DFT results

Q: What does r²SCAN+rVV10//rev-vdW-DF2 give for the step from cyclo[CCHCH(O)CHCHCH]* and O* (initial state) to cyclo[CCCH(O)CHCHCH]* and OH* (final state) on the Ru(10-15) facet (remark: not checked against measurements)?
A: The reaction energy E_rxn, non-interacting separate adsorbates is -0.10 eV.